Calculated properties

Br3 Sn1 (C2/m) by HSE06+D3 (remark: without LO-TO splitting) => highest phonon wavenumber at q = 0 (without LO–TO splitting) 269 cm⁻¹